First-principles data

Calculations on NiCo₂Ir (#156) with r²SCAN (remark: doubtful: it includes the strain energy of another functional's geometry) yield a formation enthalpy of 0.05 eV/atom. Calculations on Ni₃PtGe₂Si₂ (#6) with SevenNet-0 (machine-learned potential) yield a formation enthalpy of -0.46 eV/atom. Calculations on HfTi (R-3m) with TPSS (remark: doubtful: it includes the strain energy of another functional's geometry) yield a formation enthalpy of 0.12 eV/atom. With PET-OMat-S (machine-learned potential), we obtain for KSrAl7Ge (P4mm) a formation enthalpy of -0.13 eV/atom. With r²SCAN, we obtain for HfSi5N8 (Pm) (remark: doubtful: it includes the strain energy of another functional's geometry) a formation enthalpy of -1.22 eV/atom. With PBEsol, we obtain for Ni₂Co₂Si₇Ge (#42) (remark: doubtful: it includes the strain energy of another functional's geometry) a formation enthalpy of -0.50 eV/atom. Calculations on H₂GeMoO₆ (#148) with RPBE (remark: doubtful: it includes the strain energy of another functional's geometry) yield a formation enthalpy of -1.03 eV/atom. With PBEsol, we obtain for AlTaZrC (#164) a formation enthalpy of -0.62 eV/atom. Calculations on VTiO₄ (#15) with PBE yield a formation enthalpy of -2.66 eV/atom. Calculations on Co₂La₃ (#148) with BLYP yield a formation enthalpy of -0.04 eV/atom. With PBEsol, we obtain for Fe₂Pd (#12) (remark: not the ground state) a formation enthalpy of 0.11 eV/atom. Calculations on AlIrCoTi (#47) with MACE-MPA-0 (machine-learned potential) yield a formation enthalpy of -0.72 eV/atom.